Calculated properties

Q: What does HSE06 give for CoSi (C2/m)?
A: The V/N is 11.3 Å3/atom.

Q: What does LDA give for MgSn2O3 (P3m1) (remark: doubtful: it relaxed to a cell whose proportions differ from the given one's by over 8%)?
A: The V/N is 16.2 Å3/atom.

Q: What does WC give for AgCu2PS4 (I-42m)?
A: The V/N is 18.2 Å3/atom.

Q: What does LDA give for Ti$_2$Br$_5$I (Amm2)?
A: The V/N is 27.1 Å3/atom.

Q: What does r2SCAN+D3(BJ) give for C$_{20}$H$_{18}$F$_2$N$_2$O$_4$ (P$\bar{1}$) (at 0.5 GPa)?
A: The V/N is 8.4 Å3/atom.

Task: estimate the PBEsol result for VTiS$_2$ (P$\bar{3}$1m).
Answer: V/N 13.5 Å3/atom

Task: estimate the r2SCAN result for Al$_5$Co$_4$Mo (P4/mmm).
Answer: V/N 12.0 Å3/atom

Q: What does r2SCAN+D3(BJ)+SOC give for SiAs (R3m)?
A: The V/N is 22.6 Å3/atom.

Q: What does PET-MAD-S 1.6 (machine-learned potential) give for Zn$_2$Hg$_4$SeTe$_5$ (Cm)?
A: The V/N is 32.0 Å3/atom.

Task: estimate the r2SCAN result for B5SbAs4 (R3m).
Answer: V/N 14.6 Å3/atom

Q: What does r2SCAN give for Ca$_4$Mg$_2$As$_2$BiSb (Cm)?
A: The V/N is 28.4 Å3/atom.

Task: estimate the HSE06 result for Cu$_3$Au$_3$P$_2$S$_8$ (P1).
Answer: V/N 20.3 Å3/atom

Q: What does LDA give for C$_2$ZnN$_2$Te$_2$ (C2/m) (at 0.5 GPa)?
A: The V/N is 20.9 Å3/atom.

Task: estimate the PET-OMat-S (machine-learned potential) result for PdPt$_2$Ni$_2$Ru (I4mm).
Answer: V/N 13.7 Å3/atom

Q: What does HSE06 give for Sr2Ag2MgO2Se2 (I4/mmm)?
A: The V/N is 18.5 Å3/atom.

Q: What does PET-OMAD-S (machine-learned potential) give for Ga$_5$Al$_3$Ca$_2$ (C222)?
A: The V/N is 19.5 Å3/atom.